Computed values

[HSE06] rhombohedral Cu3NbSeS3 (space group R3m) (remark: doubtful: it includes the strain energy of another functional's geometry): ΔE_mix vs. P-43m Cu3NbS4 and P-43m Cu3NbSe4 = -1.959 meV per atom
[HSE06] rhombohedral Cu3NbSe3S (space group R3m) (remark: doubtful: it includes the strain energy of another functional's geometry): ΔE_mix vs. P-43m Cu3NbS4 and P-43m Cu3NbSe4 = -1.830 meV per atom